Crystal & Symmetry & System & Functional & Remark & Substitution energy [eV] \\
\hline
ScSnSe$_{2}$I & #119 & substitutional In impurity at the Sn site (In$_{Sn}$), 1 out of 5 & PBE & doubtful & 0.0 \\
copper oxide (CuO) & #131 & substitutional H impurity at the O site (H$_{O}$), 1 out of 16 & PBE & - & 1.9 \\